Computed values

clinosafflorite (CoAs2)
functional: HSE06
theoretical band gap: 0.3 eV
experiment: band gap = 0.35 eV (thermal gap, approximate)

lithium promethium thulium telluride (Li3PmTm2Te6) in C2/m, No. 12
functional: r2SCAN+rVV10
remark: 4f levels left out
theoretical band gap: 1.2 eV

Ba4Sr3Zn intermetallic in P4/mmm, No. 123
functional: r2SCAN
theoretical band gap: 0.0 eV

rubidium gold hydride (Rb4AuH3) in Pmmm, No. 47
functional: HSE06
theoretical band gap: 2.8 eV

Y6SbP2Se3 in C2/m
functional: r2SCAN
theoretical band gap: 0.0 eV

BaPtAl3 in I4mm
functional: r2SCAN
theoretical band gap: 0.0 eV

lithium barium uranium nitride (LiBaUN3) in P2_1/m, No. 11
functional: HSE06
theoretical band gap: 2.3 eV

RbTaS3 in P21/m
functional: HSE06
theoretical band gap: 1.5 eV